DFT results

formula & symmetry & theory & remark & E$_{form}$ [eV per atom] & observed \\
\hline
GeBi2Sb2Te7 & P3m1 & PW91 & doubtful: it includes the strain energy of another functional's geometry & -0.16 & - \\
ordered Mg$_{0.125}$Cd$_{0.875}$O & P3m1 & GGA-PBE & - & -1.20 & - \\
ZrO2 & Pbcn & LDA & doubtful: it includes the strain energy of another functional's geometry & -3.75 & ZrO2 (phase not stated): formation enthalpy = -1100 kJ/mol (293 K) \\
Ti3PtSi4 & P21/m & GGA-PBEsol & doubtful: it includes the strain energy of another functional's geometry & -0.70 & - \\
InGaAl2N4 & P3m1 & r²SCAN & doubtful: it includes the strain energy of another functional's geometry & -0.90 & - \\
Al$_{2}$O$_{2}$Te & I4/mmm & r²SCAN & - & -1.86 & - \\
O$_{6}$SrTlV$_{2}$ & P4/mmm & PBE+U & - & -2.33 & - \\
Na2MgSn & P63/mmc & GGA-PBEsol & - & -0.22 & - \\
As$_{2}$BaCoNi & I$\bar{4}$m2 & MACE-MPA-0 (machine-learned potential) & - & -0.62 & - \\
MoN$_{2}$Ti & P$\bar{3}$m1 & r²SCAN & doubtful: it includes the strain energy of another functional's geometry & -1.08 & - \\
GaInS$_{3}$ & P6$_{3}$/mmc & PET-OMAD-S (machine-learned potential) & - & -0.52 & - \\
AuBiO$_{2}$ & P3m1 & MACE-MPA-0 (machine-learned potential) & doubtful: it relaxed to a cell whose proportions differ from the given one's by over 8% & -0.49 & - \\